GGA-PBEsol predicts that LuAu3As2 (C2/m) has a mean distance from the Lu site to its 12 nearest neighbours of 3.093 Å.